Compound & Symmetry & Method & Energy of mixing from Al2SSe2 and Al2OSe2 in the Imm2 structure [meV/atom] & Hole mass (harmonic mean over directions) [m_e] \\
\hline
Al6S2OSe6 & Imm2 & PBEsol & 0.907 & 1.984 \\